At the DFT (r2SCAN) level, CuAgAu2 (space group P4/mmm) shows an interband ε_2 at 0.5 eV of 54, an interband ε_2 at 0.75 eV of 19, an interband ε_2 at 1 eV of 13, an interband ε_2 at 1.25 eV of 6.3, an interband ε_2 at 1.5 eV of 2.9 and an interband ε_2 at 2 eV of 4.0.